## defective SrZrO3 in the perovskite structure with 1 Sr vacancy and 2 Zr-site Ta per 8 f.u., most stable arrangement identified, P1 cell fully relaxed at 0 GPa
r2SCAN+rVV10 results
remark: not checked against measurements
largest displacement of O from its ideal site: 0.49 Å

## a parallel bilayer of MoGe2N4 midway between AbBcBbA BcCaCcB and AbBcBbA CaAbAaC stacking, sites lettered from the bottom, anions in capitals
DFT-LDA results
remark: not checked against measurements
energy relative to AbBcBbA BcCaCcB stacking: 14.04 meV per unit cell
interlayer spacing between the facing atomic planes: 2.964 Å

## amorphous In-Zn oxide (In:Zn = 2:1), O atom (bonded to 4 In; 3.92 Å from the defect) at an O vacancy holding one H (charge -1; as H on metal; the missing O was bonded to 2 In and 1 Zn; nearest metals In at 1.4 Å, In at 2.0 Å, Zn at 3.1 Å, Zn at 3.2 Å and In at 3.7 Å)
r²SCAN results
remark: such values missed their lab check; a learned potential made the glass; metals trap two of the electrons, and in HSE06 such forms are almost never as stable as charge +1; includes a lasting rearrangement of the glass
quadrupole coupling C_Q of ¹⁷O: 1.38 MHz
field-gradient asymmetry η: 0.84

## Si, indium–sulfur complex (InSi–SSi), charge-state-specific ground-state geometry
r²SCAN results
relaxation volume (charge +1, Fermi level at the valence band top): 10.7 Å³
relaxation volume (charge +1, Fermi level at the conduction band bottom): 7.9 Å³
slope of the formation energy with tensile biaxial strain in the (001) plane (charge +1, Fermi level at the valence band top): -82 meV/%
slope of the formation energy with tensile strain under uniaxial stress along [110] (charge +1, Fermi level at the valence band top, minimum over orientations): -41 meV/%
slope of the formation energy with tensile strain under uniaxial stress along [110] (charge +1, Fermi level at the valence band top, maximum over orientations): -36 meV/%

## reaction of HCl with the titanium silicate model compound TiF3-OSi(OH)3 to break the Ti–O bond under aqueous conditions, extra explicit H2O: 3, etchant: 1 mol/L, preassociated, pathway: metal binds incoming ligand first
ωB97M-V/SMD//B3LYP-D4 results
remark: this method missed its lab check; no saddle was found, so a constrained structure stands in for it; includes the metal's uptake of water; the metal may hold too few waters; forms with a further bridge, which can be much lower, were left out
Gibbs energy of the third transition state relative to the separated reactants (Ti-O breaks, 25 °C): 5.8 kJ/mol

## HfSiO4 in I41/amd, N on O's site next to P on Si's site, in its lowest form at each charge
HSE results
remark: the supercell may bias an open shell's anisotropy; not checked against measurements
transition level above the valence band top at a hydrostatic volume change of -1.5% (+1/0): 1.678 eV
transition level above the valence band top at a hydrostatic volume change of +1.5% (+1/0): 1.723 eV
transition level above the valence band top at -2% biaxial strain in the (001) plane (+1/0): 1.660 eV
transition level above the valence band top at +2% biaxial strain in the (001) plane (+1/0): 1.718 eV
transition level above the valence band top at -1% strain under uniaxial stress along [100] in the most favourable orientation (+1/0): 1.704 eV
transition level above the valence band top at +1% strain under uniaxial stress along [100] in the most favourable orientation (+1/0): 1.718 eV

## single Mg atom adsorbed at a close-packed step of Nb(110)
transition-state theory on RPBE with PBEsol's prefactor results
remark: the same calculation in r2SCAN+rVV10 missed its lab check on barriers; the slab's magnetism may be an artefact
rate per path of hopping along the step's foot (25 °C): 1.4e+10 s⁻¹
rate per path of hopping along the step's foot (100 °C): 3.9e+10 s⁻¹

## H2O2* → 2 OH* on Cp-precovered Ir(111) (1.9 Cp/nm²), periodic surface cell of 1.61 square nanometres
rev-vdW-DF2 results
remark: the layer has a lower arrangement that the search missed
O-O distance in the transition state (breaking bond): 1.62 Å
magnitude of the transition state's imaginary frequency (rigid slab): 318 cm-1
net Bader charge on the adsorbate in the transition state: -0.17 e
zero-point correction to the forward barrier: -0.04 eV